Calculated properties

Q: What does r2SCAN give for interstitial B in Ni3Al [Pm-3m] (most stable site, B next to 6 Ni) (remark: run without spin, though r2SCAN would give the crystal moments)?
A: The shortest B-Ni distance is 1.88 Å and the distance of B from the nearest ideal Ni site is 1.76 Å.